Calculated properties

Crystal & Symmetry & Method & Largest local moment [Bohr magnetons] & Magnetisation μ$_{0M}$ [T] & Absolute DOS spin polarization at E$_{F}$ [%] & FM stabilisation energy against the most favourable competing order [meV per magnetic atom] \\
\hline
PaReCo & Imma & r²SCAN & 1.28 & 0.00 & 0.00 & -28 \\